Calculated properties

reaction Ru(acac)2(CO)2* + O* → Ru(acac)2(CO)* + CO2* on Ru(0001) precovered with 5.0 O per nm², 1.59 nm² cell, acac: acetylacetonate
functional: rev-vdW-DF2
remark: the barrier may be too low, as DFT didn't follow the whole path; DFT didn't follow the whole path
Ru-C distance in the transition state (breaking bond): 2.11 Å
C-O distance in the transition state (forming bond): 1.87 Å
magnitude of the transition state's imaginary frequency (rigid slab): 399 cm-1
net Bader charge on the adsorbate in the transition state: -1.25 e
zero-point correction to the forward barrier: -0.03 eV

reaction Ru(acac)2(CO)* → Ru(acac)2* + CO* on Al/Ru-terminated RuAl(110), acac: acetylacetonate
functional: rev-vdW-DF2
remark: the barrier may be too low, as DFT didn't follow the whole path
Ru-C distance in the transition state (breaking bond): 3.23 Å
magnitude of the transition state's imaginary frequency (rigid slab): 140 cm-1
net Bader charge on the adsorbate in the transition state: -2.56 e
zero-point correction to the forward barrier: 0.01 eV